First-principles data

compound & symmetry & case & method & average nearest-neighbor distance [Å] & vertical distance between the film's topmost and bottommost nuclei [Å] & shortest interatomic distance d_min [Å] \\
\hline
Sr₂NbN₃ & No. 15 & (001) facet, 12.5 Å thick film & HSE06 & 2.116 & 11.26 & 1.840 \\
MnRhP & No. 62 & (001) facet, 10.5 Å thick film & PBEsol & 2.318 & 9.088 & 2.245 \\
Sc₄AsSe₃ & No. 139 & (100) facet, 5.4 Å thick film & r2SCAN & 2.705 & 3.212 & 2.677 \\
SrTaF₇ & No. 11 & (010) facet, 14.4 Å thick film & HSE06 & 2.010 & 14.47 & 1.853 \\